compound	symmetry	system	functional	r<sub>min</sub>(O–S), charge state q = 0 [Å]
3R-MoS2	R3m	interstitial O	DD-RSH-CAM	1.44